LaRu2Al10 (Cmcm) by r2SCAN meta-GGA -> mean La Bader volume 21.1 Å3, mean Ru Bader volume 35.5 Å3, mean Al Bader volume 12.3 Å3
Fr2PbF4 (I4/mmm) by HSE06 hybrid DFT -> theoretical min. direct gap 4.55 eV, bandgap calculated with spin–orbit coupling (SOC) 3.78 eV, theoretical minimum direct band gap with spin-orbit coupling 3.78 eV